formula  space group  case  theory  remark  result  observed
diamond cubic elemental silicon  -  copper interstitial defect, net spin 0 μB at charge +1 and 1 μB at charge 0  DD-r2SCAN  -  charge-state transition level (+/0) referenced to the VBM 0.96 eV; charge-state transition level (+/0) under the CBM 0.19 eV  Si (Fd-3m): defect level below the conduction band = 0.15 eV (for Cu, donor, interstitial Cu)
the Rh vacancy on Rh/Si-terminated MnP-type RhSi(101)  -  top atoms shifted to the lowest form found in the cut's own cell  RPBE + transition-state theory with r2SCAN vibrations  the same calculation in r2SCAN missed its lab check on pure metals' adatoms; a lower path may exist  base-10 logarithm of the defect diffusion coefficient (cm²/s) across [010] at 300 °C -20.6; log10 surface mass diffusivity δD [cm³/s], stoichiometric crystal, across [010], 100 °C -53.8; log10 surface mass diffusivity δD [cm³/s], stoichiometric crystal, across [010], 300 °C -38.0; log10 surface mass diffusivity δD [cm³/s], stoichiometric crystal, across [010], 400 °C -33.6  -
clean Ru(0001)  -  reaction Hf(NMe2)4 → C8H23HfN4* + H* (by C-H scission; Hf(NMe2)4 = tetrakis(dimethylamido)hafnium) at a full inhibitor layer of ethanol (bound by EtOH → C2H5O* + ½ H2; 5.7 per nm²), less one molecule per cell,, 1.57 nm² cell  r2SCAN+rVV10  an unconfirmed saddle; the inhibitors move aside, over an unknown barrier  transition-state C–H distance (reacting atoms) 1.68 Å; transition-state H–Ru distance (reacting atoms) 2.24 Å; transition-state C–Ru distance (reacting atoms) 2.42 Å  -
wurtzite AlN with Y on 16.7% of the cation sites  -  (0001) film at +1% biaxial strain, one quasi-random Al40Y8N48 cell  r2SCAN  the same calculation in HSE06 missed its lab check  calculated band-gap energy (counting any defect levels) 3.84 eV  -
bcc Mo(110) / L12 Al3Li(111) junction  -  listed from the bottom up, matched at 12:3 surface cells, strained by up to 2.5%, close-packed rows parallel  r2SCAN  an idealized interface  Bader charge per area on the lower Mo (positive = electron loss) -5.1 e/nm²; upper-Al3Li net Bader charge per unit area 5.1 e/nm²  -
gas-phase ion-pair formation e⁻ + CH2Ph → C7H6⁺ (SMILES [CH]c1ccccc1) + H⁻ + e⁻  -  parent molecule: benzyl radical  ωB97M-V//ωB97X-D3(BJ)  not checked against measurements  E_th (thermochemical, 0 K) 11.33 eV  -
an O vacancy near the interface of amorphous HfO2 on amorphous In3GaZn2O8  -  1.4 Å into the amorphous HfO2 from interface 2, total charge 0, reaction: the O vacancy + H2 → 2 H on its cations  HSE06  one path at one site in one model; not checked against measurements  relative energy of the initial state (zero: separated neutral site and H2 gas molecule) 0.99 eV; ΔE_TS vs. neutral site + H2(g) 1.19 eV; energy change from the isolated neutral site and gaseous H2 to the final state -0.11 eV  -
copper  Fm-3m, no. 225  (110) cleavage with H occupying interstitial sites on the fracture plane, 2.77 H per nm² or 1 per 4 primitive cells of the plane, neutral cell, cut between atomic planes 1.26 Å apart  r2SCAN  -  energy per unit area to pull the two half-crystals rigidly apart by 0.25 Å 0.247 J m⁻²; energy per unit area to pull the two half-crystals rigidly apart by 0.45 Å 0.635 J m⁻²; energy per unit area to pull the two half-crystals rigidly apart by 0.56 Å 0.870 J m⁻²; energy per unit area to pull the two half-crystals rigidly apart by 0.65 Å 1.063 J m⁻²; energy per unit area to pull the two half-crystals rigidly apart by 0.9 Å 1.567 J m⁻²; energy per unit area to pull the two half-crystals rigidly apart by 1.4 Å 2.367 J m⁻²  -
β-Ga2O3 (C2/m) with 8.33% Ge occupancy of the Ga sublattice (N_Ge = 3.2×10²¹ cm⁻³)  -  periodic array of neutral dopants, site beside 4 O, at the undoped r2SCAN lattice, site symmetry m, no spin-orbit coupling  HSE06 on r2SCAN geometries  not checked against measurements; another form is close in energy, and other methods may prefer it  free electrons per dopant 1  -
wurtzite GaN  P63mc  Sn on Ga's site next to a vacancy of Ga, net spin 2 μB at charge 0 and 1 μB at charge -1  r2SCAN  from an extrapolated curve; such barriers missed their lab check, and real ones can be far lower  classical barrier for hole capture at charge state -1 (configuration-coordinate diagram) 0.28 eV  -
ionizing electron–La(OH)3 collision producing La(OH)2 + OH⁺ + 2e in the gas phase  -  -  CCSD(T)//ωB97X-D3(BJ)  not checked against measurements  E_th (thermochemical, 0 K) 18.13 eV  -
amorphous InGaZnO4 surface with OH at an areal density of 6.9 nm⁻²  -  surface Zn atom (bonded to 5 O; 2.5 Å below the adsorbate-free surface's top heavy atom) beside reacted AlMe3 (split into C2H6Al (on O) and CH3 (on Ga)), coverage 0.86 per nm²  r2SCAN ΔSCF on r2SCAN+rVV10 geometries  its lab check passed, but had no case like this; one small patch, and a learned potential made the glass; the surface is metastable, as it has a lower form; its calibration, in a metal, may not carry over; other products may be lower  E_B(Zn 2p3/2) (adsorbate-free surface E_vac = 0, calibrated to one experimental line) 1025.92 eV  -
tetragonal (P42/nmc) Hf0.5Zr0.5O2 with Lu on 6.25% of the cation sites and compensating vacancies on 1.56% of the O sites  -  clamped to the polar phase's (001) plane at -2% biaxial strain, in its own lowest orientation, one quasi-random Hf15Zr15Lu2O63 cell  LDA  the same calculation in r2SCAN+rVV10 missed its lab check  average low-frequency dielectric constant at constant strain 33.9; strain-clamped static relative permittivity normal to the film, fourfold axis perpendicular to the film normal 41.0; lowest principal low-frequency permittivity at constant strain, electronic plus ionic 21.7; ε_2^S (static, ε_1^S ≤ ε_2^S ≤ ε_3^S, principal values) 38.0; highest principal static relative permittivity at constant strain 41.8  -
bare NiSi (010) substrate (Pnma axes, b < a, c)  -  surface Si atom (bonded to 4 Ni, and to B of the adsorbate; 0.1 Å above the adsorbate-free surface's top heavy atom) beside reacted BCl3 (split into BCl2 (on Ni and Si) and Cl (on Si)), coverage 0.89 per nm²  r2SCAN+rVV10  the thin slab distorts; the surface is metastable, as it has a lower form; other products may be lower  length of the shortest silicon–nickel bond 2.31 Å; longest Si–Ni bond length 2.42 Å; surface–adsorbate Si–B bond length 2.10 Å  -
beta-trisilicon tetranitride  P63/m, no. 176  oxygen interstitial defect, net spin 1 μB at charge +1 and 0 μB at charge 0, in a metastable form at charge 0  DD-r2SCAN  such values missed their lab check  photon energy of vertical emission on electron capture at charge +1, if radiative 4.43 eV; vertical optical ionization energy, electron to the conduction band, initial charge state 0 6.65 eV; E_em for hole capture at q = 0 (vertical, if radiative) 0.30 eV; vertical excitation energy from the VBM to the defect level, initial charge state +1 2.52 eV  -
atomic oxygen adsorbed as a layer on Si-terminated Mo3Si(110)  -  1.35 nm² cell  rev-vdW-DF2  the surface itself rearranges; may be far too high, as forms that rebuild the surface were set aside  surface work function at 17.0 adsorbates/nm² 6.03 eV; average QTAIM (Bader) charge per adsorbate at 17.0 nm⁻² -1.36 e  -
V_O near the a-HfO2/a-InGa3Zn2O8 interface  -  0.9 Å into the amorphous HfO2 from interface 2, at a site bonded to 2 Hf + 1 Zn, Fermi level at the VBM of amorphous InGa3Zn2O8, against O2 molecules  r2SCAN  one site in one model; not converged with the cell's size; not checked against measurements  formation energy for a defect charge of 0 4.89 eV  -
Hf5Sn3  P63/mcm, no. 193  r2SCAN structure  PBEsol + Boltzmann transport with a constant mean free path  the same calculation in r2SCAN missed its lab check  low-field ordinary Hall constant at 295 K for a field applied along the a direction (positive if hole-like) -2.88 ×10⁻¹⁰ m³/C; low-field ordinary Hall coefficient R_H at 295 K for B ∥ c 5.72 ×10⁻¹⁰ m³/C; low-field ordinary Hall constant at 295 K, averaged over field directions (positive if hole-like) -0.009 ×10⁻¹⁰ m³/C  -
a-In–Ga–Zn–O with cation ratio In:Ga:Zn = 4:1:1  -  O atom (bonded to 3 In; 3.72 Å from the defect) at interstitial H (charge -1; as a hydroxyl; nearest metals Zn at 2.2 Å, In at 2.4 Å, In at 2.6 Å, Ga at 2.7 Å and Zn at 3.2 Å)  r2SCAN  such values missed their lab check; a learned potential made the glass; the structure isn't a minimum in HSE06; metals trap two of the electrons, and in HSE06 such forms are almost never as stable as charge +1; includes a lasting rearrangement of the glass  NQCC C_Q for ¹⁷O 5.25 MHz; η_Q 0.79  -
an isolated pair of neutral Se and Tl atoms  -  lowest electronic state found, relative to the separate atoms  scalar-relativistic PBE0  not checked against measurements  energy relative to the separated atoms at R = 0.8 Å 612.1 eV; energy relative to the separated atoms at R = 0.9 Å 375.8 eV; energy relative to the separated atoms at R = 1 Å 232.9 eV  -
gaseous ZrI3⁺  -  singlet, cation of: zirconium triiodide  ωB97X-D3(BJ)  -  net Hirshfeld charge on the Zr atom 0.71 e; Hirshfeld charge per I atom 0.10 e  -
α-cristobalite SiO2(101) with 4.9 single silanols per nm²  -  C atom (bonded to 3 H and C; one of 3 alike) of intact adsorbed AlEt3, coverage 0.61 per nm²  r2SCAN on r2SCAN+rVV10 geometries  -  Bader charge on C in the ground state 0.06 e; net Bader charge of the core-ionized carbon atom, core-hole charge included -1.07 e; adsorbate Bader electron gain in the core-hole state (overstates charge transfer) 0.05; max–min spread in initial-state C 1s chemical shifts among like atoms 0.60 eV  -
freestanding (110)-oriented monoclinic Hf0.5Zr0.5O2 (P21/c) thin film with a thickness of 8 cation layers  -  Hf and Zr in alternate planes, with 3 × (O replaced by 2 F) on each face per 38 Å² cell  r2SCAN+rVV10  not checked against measurements  interlayer relaxation between cation layers 1 and 2 relative to the bulk (numbered from the surface with the higher vacuum level) 6.5 %; interlayer relaxation between cation layers 2 and 3 relative to the bulk (numbered from the surface with the higher vacuum level) -0.4 %; interlayer relaxation between cation layers 3 and 4 relative to the bulk (numbered from the surface with the higher vacuum level) 1.0 %; interlayer relaxation between cation layers 4 and 5 relative to the bulk (numbered from the surface with the higher vacuum level) -0.2 %; interlayer relaxation between cation layers 5 and 6 relative to the bulk (numbered from the surface with the higher vacuum level) 0.4 %; interlayer relaxation between cation layers 6 and 7 relative to the bulk (numbered from the surface with the higher vacuum level) 0.2 %  -
Si0.5Ge0.5(100)-(2×1), with one H on each dimer atom  -  etch step (*Ge)2(*GeH)SiH + HCl(g) → (*Ge)2SiHCl + *GeH2 (HCl breaking the Si-Ge dimer bond), at a site where one Si atom starts bonded to H at 1.49, Ge at 2.38, Ge at 2.39, Ge at 2.44 Å, 1.22 nm² cell  r2SCAN+rVV10  one random arrangement of the alloy  length of the Si–Cl bond formed in the reaction, in the product geometry 2.07 Å; length of the Ge–H bond formed in the reaction, in the product geometry 1.52 Å  -